Simulation summary

Mg3CoV4P16O48 (space group P2)
functional: r²SCANh
band gap by r2SCANh: 1.68 eV

Zn5Ni24VO30 (space group C2/m)
functional: r²SCANh
band gap by r2SCANh: 1.41 eV